Calculated properties

Calculations on CH3CHCH3 adsorbed on the Al/Cu-terminated (001) surface of η2-CuAl, indexed with b < c < a with rev-vdW-DF2 yield a smallest bond length between C of the adsorbate and Al of the surface of 2.03 angstrom and a C–C bond length in the adsorbate of 1.53 angstrom.
Calculations on RuCp2 adsorbed on Al-terminated RuAl(100) precovered with 16.1 H per nm² (1.61 nm² cell) with rev-vdW-DF2 yield a smallest bond length between C of the adsorbate and Al of the surface of 2.34 angstrom, a r_max(Ru–C), adsorbate-internal bonds of 2.20 angstrom and a d_max(C-C) within the adsorbate of 1.46 angstrom.
Calculations on CH2C adsorbed on Al/Cu-terminated θ-CuAl2(101) with rev-vdW-DF2 (remark: the surface itself rearranges) yield a smallest bond length between C of the adsorbate and Al of the surface of 1.99 angstrom, a smallest bond length between C of the adsorbate and Cu of the surface of 2.11 angstrom, a C–C bond length in the adsorbate of 1.38 angstrom and a carbon–hydrogen bond length in the adsorbate of 1.10 angstrom.
Calculations on CO adsorbed on the Al-terminated Ni2Al3(10-11) surface with rev-vdW-DF2 yield a smallest bond length between C of the adsorbate and Al of the surface of 1.94 angstrom, a smallest bond length between O of the adsorbate and Al of the surface of 1.91 angstrom and a carbon–oxygen bond length in the adsorbate of 1.48 angstrom.
With rev-vdW-DF2, we obtain for cyclo[C(CH2)CCCHCH] adsorbate on Al-terminated D023-ZrAl3(110) a smallest bond length between C of the adsorbate and Al of the surface of 1.98 angstrom, a smallest bond length between C of the adsorbate and Zr of the surface of 2.46 angstrom and a d_max(C-C) within the adsorbate of 1.48 angstrom.